First-principles data

Q: What does CCSD(T)//ωB97X-D3(BJ) give for the gas-phase dissociative ionization e⁻ + Ni(NMe2) → Ni + NMe2⁺ (rearranged) + 2 e⁻ (remark: not checked against measurements; spin-contaminated)?
A: The thermodynamic threshold (T = 0 K) is 8.17 eV.

Q: What does r2SCAN-D4//ωB97X-D3(BJ) give for the RuCl(CO)3 + SiCl4 abstraction channel of the gas-phase RuCl2(CO)3 + SiCl3 reaction (remark: the same calculation in ωB97M-V missed its lab check on transition metals' reaction enthalpies)?
A: The ΔH of reaction at 298 K is -129.8 kJ mol⁻¹.